First-principles data

- B5N2P2As in I-4m2, tetragonal, -3% [001] uniaxial strain: hybrid DFT (HSE06) strain averaged over the two transverse directions 0.677 %
- Ti2RuZn in P4/mmm, tetragonal, -1% [001] uniaxial strain: DFT (r2SCAN) strain averaged over the two transverse directions 0.305 %
- MgSe in R3m, rhombohedral, -0.8% [1-100] uniaxial strain: DFT (r2SCAN) strain averaged over the two transverse directions 0.274 %
- Ra2LaSbO6 in R-3, rhombohedral, +0.75% [11-20] uniaxial strain: DFT (PBEsol) strain averaged over the two transverse directions -0.241 %
- 1T-PtSe2, +1.5% [11-20] uniaxial strain: r2SCAN+D3(BJ) strain averaged over the two transverse directions -0.878 %
- HgBe3S3Se in R3m, -1% uniaxial strain along [11-20]: DFT (r2SCAN) strain averaged over the two transverse directions 0.235 %
- TiMo3Si2C6 in P3m1, trigonal, +1.5% [0001] uniaxial strain: DFT (r2SCAN) strain averaged over the two transverse directions -0.439 %
- AlB4N5 in I-4m2, -1% uniaxial strain along [110]: DFT (r2SCAN) strain averaged over the two transverse directions 0.233 %
- ZrO2 in P4_2/nmc, tetragonal, -2% [001] uniaxial strain: DFT (r2SCAN) strain averaged over the two transverse directions 0.221 %
- Pb2CdSnSe4 in R3m, -0.8% uniaxial strain along [0001]: hybrid DFT (HSE06) strain averaged over the two transverse directions 0.265 %
- MgCuO2 in Cmme, orthorhombic, +1.5% [010] uniaxial strain: DFT (r2SCAN) strain averaged over the two transverse directions -0.599 %
- tetragonal WO3 in P4/ncc, +1.5% uniaxial strain along [110]: DFT (r2SCAN) strain averaged over the two transverse directions 0.204 %
- ordered Sc0.25Ga0.25Al0.5N in P-42m, tetragonal, -4.5% [001] uniaxial strain: DFT (r2SCAN) strain averaged over the two transverse directions 1.817 %
- MgAl2TiO6 in R3, rhombohedral, -2.4% [0001] uniaxial strain: hybrid DFT (HSE06) strain averaged over the two transverse directions 0.477 %
- Mg6NiPtPd4 in I4/mmm, tetragonal, +0.8% [001] uniaxial strain: DFT (r2SCAN) strain averaged over the two transverse directions -0.300 %
- BaSi2 in P6/mmm, hexagonal, -0.5% [11-20] uniaxial strain: DFT (r2SCAN) strain averaged over the two transverse directions 0.214 %
- TaVWRu in P4mm, tetragonal, -1.5% [110] uniaxial strain: DFT (r2SCAN) strain averaged over the two transverse directions 0.514 %
- LiI in P-3m1, trigonal, -0.5% [1-100] uniaxial strain: HSE06+D3 strain averaged over the two transverse directions 0.137 %
- Sr2Ca2Bi2S in I4/mmm, tetragonal, -1.5% [001] uniaxial strain: hybrid DFT (HSE06) strain averaged over the two transverse directions 0.215 %
- BP in P-6m2, hexagonal, -1% [1-100] uniaxial strain: r2SCAN+rVV10 strain averaged over the two transverse directions 0.126 %
- Cd2SeTe in R3m, +1% uniaxial strain along [0001]: DFT (r2SCAN) strain averaged over the two transverse directions -0.298 %
- chalcopyrite AgInTe2, +1.5% [110] uniaxial strain: hybrid DFT (HSE06) strain averaged over the two transverse directions -0.485 %
- RuAlCl6 in R-3m, rhombohedral, -2% [0001] uniaxial strain: r2SCAN+rVV10 (remark: not the ground state) strain averaged over the two transverse directions 0.508 %
- hexagonal La2O3, -0.75% [1-100] uniaxial strain: DFT (r2SCAN) strain averaged over the two transverse directions 0.330 %
- GaAl2P3 in P3m1, +2% uniaxial strain along [0001]: DFT (PBEsol) strain averaged over the two transverse directions -0.400 %
- PtNiSi in P3m1, trigonal, +2.4% [1-100] uniaxial strain: DFT (r2SCAN) strain averaged over the two transverse directions -0.938 %
- K2BaMo2O8 in R-3m, rhombohedral, +2% [1-100] uniaxial strain: DFT (r2SCAN) strain averaged over the two transverse directions -0.554 %
- AlB2-type MnB2, -0.75% [1-100] uniaxial strain: DFT (r2SCAN) strain averaged over the two transverse directions 0.129 %
- ordered Al0.5In0.5O in I4mm, tetragonal, -1% [110] uniaxial strain: DFT (r2SCAN) strain averaged over the two transverse directions 0.163 %
- MgGeN2 in P3m1, trigonal, -2% [0001] uniaxial strain: DFT (r2SCAN) strain averaged over the two transverse directions 0.407 %
- Sn2GeSi9 in P3m1, +2.4% uniaxial strain along [0001]: DFT (r2SCAN) strain averaged over the two transverse directions -0.343 %
- ordered Cd0.25Zn0.75Se0.5Te0.5 in R3m, rhombohedral, +2.25% [11-20] uniaxial strain: hybrid DFT (HSE06) strain averaged over the two transverse directions -0.647 %